DFT results

r2SCAN predicts that tripotassium vanadate (K3VO4) in I-42m, No. 121 has a frequency of the highest polar LO mode of 861 1/cm.
r2SCAN gives β-zinc oxalate a frequency of the highest polar LO mode of 1761 1/cm.
r2SCAN and r2SCAN+rVV10 gives Cs2Te5 in Cmcm a frequency of the highest polar LO mode of 172 1/cm.
r2SCAN and r2SCAN+rVV10 gives KLaSiSe4 in P2_1, No. 4 a frequency of the highest polar LO mode of 473 1/cm.
r2SCAN and r2SCAN+rVV10 gives Ta3SBr7 in Cm, No. 8 a frequency of the highest polar LO mode of 424 1/cm.
r2SCAN+U and HSE06 predicts that CrSbF4 in Pmn2_1, No. 31 has a frequency of the highest polar LO mode of 640 1/cm.
r2SCAN and r2SCAN+rVV10 gives strontium oxychloride (Sr4OCl6) in P6_3mc, No. 186 a frequency of the highest polar LO mode of 425 1/cm.
r2SCAN and r2SCAN+rVV10 gives CuGaTeSe in I2_12_12_1, No. 24 a frequency of the highest polar LO mode of 240 1/cm.
r2SCAN gives SrLa4Si3O13 in P6_3, No. 173 a frequency of the highest polar LO mode of 995 1/cm.
r2SCAN+U and HSE06 gives CoMoO3(SeO3)·H2O in P-1, No. 2 a frequency of the highest polar LO mode of 3476 1/cm.
r2SCAN+U+rVV10 and HSE06 gives potassium tetrachlorocobaltate(II) (K2CoCl4) in P2_1/c, No. 14 a frequency of the highest polar LO mode of 338 1/cm.
r2SCAN and HSE06 predicts that MnAl2SeS3 in P1 has a frequency of the highest polar LO mode of 493 1/cm.
r2SCAN+U and HSE06 gives BaFeF5 in P2_1/c, No. 14 a frequency of the highest polar LO mode of 591 1/cm.
r2SCAN gives SrPdTeO6 in P312, No. 149 a frequency of the highest polar LO mode of 690 1/cm.
r2SCAN+U and HSE06 gives Mg6FeO8 in Fm-3m a frequency of the highest polar LO mode of 711 1/cm.
r2SCAN predicts that lithium triniobate (LiNb3O8) in Cm, No. 8 has a frequency of the highest polar LO mode of 1011 1/cm.